Q: What does binary-encounter-Bethe (BEB) theory on Hartree-Fock orbitals with an ωB97M-V threshold give for gaseous OsBr (name: osmium monobromide) (remark: not checked against measurements; its ionization threshold is unsure; Hartree-Fock's electronic state may differ from DFT's)?
A: The peak value of the total electron ionisation cross-section Q_ion is 10.1 Å² and the peak position of the electron-impact ionization cross section is 62 eV.

Q: What does binary-encounter-Bethe (BEB) theory on Hartree-Fock orbitals with an ωB97M-V threshold give for gaseous Ge2H6 (name: digermane) (remark: not checked against measurements)?
A: The peak value of the total electron ionisation cross-section Q_ion is 9.33 Å² and the peak position of the electron-impact ionization cross section is 58 eV.

Task: estimate the binary-encounter-Bethe (BEB) theory on Hartree-Fock orbitals with an ωB97M-V threshold result for gaseous MoBr3 (name: molybdenum tribromide) (remark: not checked against measurements; Hartree-Fock's electronic state may differ from DFT's).
Answer: peak value of the total electron ionisation cross-section Q_ion 15.8 Å² and peak position of the electron-impact ionization cross section 65 eV

Task: estimate the binary-encounter-Bethe (BEB) theory on Hartree-Fock orbitals with an ωB97M-V threshold result for gaseous TaF4(NHMe) (name: tetrafluoro(methylamido)tantalum) (remark: not checked against measurements; Hartree-Fock's electronic state may differ from DFT's).
Answer: peak value of the total electron ionisation cross-section Q_ion 11.4 Å² and peak position of the electron-impact ionization cross section 106 eV

Task: estimate the binary-encounter-Bethe (BEB) theory on Hartree-Fock orbitals with an ωB97M-V threshold result for gaseous IrO2(OH) (name: hydroxodioxoiridium) (remark: not checked against measurements; its ionization threshold is unsure; Hartree-Fock's electronic state may differ from DFT's).
Answer: peak value of the total electron ionisation cross-section Q_ion 8.38 Å² and peak position of the electron-impact ionization cross section 98 eV

Q: What does binary-encounter-Bethe (BEB) theory on Hartree-Fock orbitals with an ωB97M-V threshold give for gaseous Ti(vinyl)Cl3 (name: trichloro(vinyl)titanium) (remark: not checked against measurements; Hartree-Fock's electronic state may differ from DFT's)?
A: The peak value of the total electron ionisation cross-section Q_ion is 16.3 Å² and the peak position of the electron-impact ionization cross section is 74 eV.

Q: What does binary-encounter-Bethe (BEB) theory on Hartree-Fock orbitals with an ωB97M-V threshold give for gaseous ZrCpH2 (name: (cyclopentadienyl)dihydridozirconium) (remark: not checked against measurements; Hartree-Fock's electronic state may differ from DFT's)?
A: The peak value of the total electron ionisation cross-section Q_ion is 16.5 Å² and the peak position of the electron-impact ionization cross section is 68 eV.

Task: estimate the binary-encounter-Bethe (BEB) theory on Hartree-Fock orbitals with an ωB97M-V threshold result for gaseous YFCl2 (name: dichlorofluoroyttrium) (remark: not checked against measurements; Hartree-Fock's electronic state may differ from DFT's).
Answer: peak value of the total electron ionisation cross-section Q_ion 10.8 Å² and peak position of the electron-impact ionization cross section 77 eV

Task: estimate the binary-encounter-Bethe (BEB) theory on Hartree-Fock orbitals with an ωB97M-V threshold result for gaseous LaBr3 (name: lanthanum tribromide) (remark: not checked against measurements; Hartree-Fock's electronic state may differ from DFT's).
Answer: peak value of the total electron ionisation cross-section Q_ion 17.2 Å² and peak position of the electron-impact ionization cross section 61 eV

Q: What does binary-encounter-Bethe (BEB) theory on Hartree-Fock orbitals with an ωB97M-V threshold give for gaseous As(NH2) (name: amidoarsenic) (remark: not checked against measurements; a ground state's spin is unsure)?
A: The peak value of the total electron ionisation cross-section Q_ion is 6.69 Å² and the peak position of the electron-impact ionization cross section is 62 eV.

Task: estimate the binary-encounter-Bethe (BEB) theory on Hartree-Fock orbitals with an ωB97M-V threshold result for gaseous TeCl(OMe) (name: chloro(methoxo)tellurium) (remark: not checked against measurements).
Answer: peak value of the total electron ionisation cross-section Q_ion 11.9 Å² and peak position of the electron-impact ionization cross section 70 eV

Task: estimate the binary-encounter-Bethe (BEB) theory on Hartree-Fock orbitals with an ωB97M-V threshold result for gaseous MoO(NH2)2 (name: diamidooxomolybdenum) (remark: not checked against measurements; Hartree-Fock's electronic state may differ from DFT's; a ground state's spin is unsure).
Answer: peak value of the total electron ionisation cross-section Q_ion 11.4 Å² and peak position of the electron-impact ionization cross section 80 eV

Q: What does binary-encounter-Bethe (BEB) theory on Hartree-Fock orbitals with an ωB97M-V threshold give for gaseous MnBr(CO)3 (name: bromotricarbonylmanganese) (remark: not checked against measurements; its ionization threshold is unsure; Hartree-Fock's electronic state may differ from DFT's)?
A: The peak value of the total electron ionisation cross-section Q_ion is 13.9 Å² and the peak position of the electron-impact ionization cross section is 92 eV.

Task: estimate the binary-encounter-Bethe (BEB) theory on Hartree-Fock orbitals with an ωB97M-V threshold result for gaseous Al(vinyl)Cl2 (name: dichloro(vinyl)aluminium) (remark: not checked against measurements).
Answer: peak value of the total electron ionisation cross-section Q_ion 13.2 Å² and peak position of the electron-impact ionization cross section 70 eV

Task: estimate the binary-encounter-Bethe (BEB) theory on Hartree-Fock orbitals with an ωB97M-V threshold result for gaseous tBuCl (name: tert-butyl chloride).
Answer: peak value of the total electron ionisation cross-section Q_ion 13.8 Å²

Task: estimate the binary-encounter-Bethe (BEB) theory on Hartree-Fock orbitals with an ωB97M-V threshold result for gaseous SiI (name: iodosilylidyne radical) (remark: not checked against measurements).
Answer: peak value of the total electron ionisation cross-section Q_ion 9.65 Å² and peak position of the electron-impact ionization cross section 50 eV

Q: What does binary-encounter-Bethe (BEB) theory on Hartree-Fock orbitals with an ωB97M-V threshold give for gaseous PtCp(OH) (name: (cyclopentadienyl)(hydroxo)platinum) (remark: not checked against measurements; Hartree-Fock's electronic state may differ from DFT's)?
A: The peak value of the total electron ionisation cross-section Q_ion is 18.0 Å² and the peak position of the electron-impact ionization cross section is 80 eV.

Task: estimate the binary-encounter-Bethe (BEB) theory on Hartree-Fock orbitals with an ωB97M-V threshold result for gaseous BMeCl2 (name: dichloro(methyl)borane) (remark: not checked against measurements).
Answer: peak value of the total electron ionisation cross-section Q_ion 10.5 Å² and peak position of the electron-impact ionization cross section 73 eV

Q: What does binary-encounter-Bethe (BEB) theory on Hartree-Fock orbitals with an ωB97M-V threshold give for gaseous Sn(GeH3)Cl3 (name: trichloro(germyl)tin) (remark: not checked against measurements)?
A: The peak value of the total electron ionisation cross-section Q_ion is 16.6 Å² and the peak position of the electron-impact ionization cross section is 66 eV.

Q: What does binary-encounter-Bethe (BEB) theory on Hartree-Fock orbitals with an ωB97M-V threshold give for gaseous GeH2(NH3) (name: amminedihydridogermanium) (remark: not checked against measurements)?
A: The peak value of the total electron ionisation cross-section Q_ion is 8.33 Å² and the peak position of the electron-impact ionization cross section is 56 eV.

Task: estimate the binary-encounter-Bethe (BEB) theory on Hartree-Fock orbitals with an ωB97M-V threshold result for gaseous SOF4 (name: thionyl tetrafluoride) (remark: not checked against measurements).
Answer: peak value of the total electron ionisation cross-section Q_ion 6.99 Å² and peak position of the electron-impact ionization cross section 124 eV

Task: estimate the binary-encounter-Bethe (BEB) theory on Hartree-Fock orbitals with an ωB97M-V threshold result for gaseous MgBr (name: magnesium monobromide) (remark: not checked against measurements).
Answer: peak value of the total electron ionisation cross-section Q_ion 7.92 Å² and peak position of the electron-impact ionization cross section 48 eV

Task: estimate the binary-encounter-Bethe (BEB) theory on Hartree-Fock orbitals with an ωB97M-V threshold result for gaseous ZrF3 (name: zirconium trifluoride) (remark: not checked against measurements; Hartree-Fock's electronic state may differ from DFT's).
Answer: peak value of the total electron ionisation cross-section Q_ion 6.55 Å² and peak position of the electron-impact ionization cross section 110 eV

Q: What does binary-encounter-Bethe (BEB) theory on Hartree-Fock orbitals with an ωB97M-V threshold give for gaseous GeMe(NH2)3 (name: triamino(methyl)germane) (remark: not checked against measurements)?
A: The peak value of the total electron ionisation cross-section Q_ion is 13.7 Å² and the peak position of the electron-impact ionization cross section is 76 eV.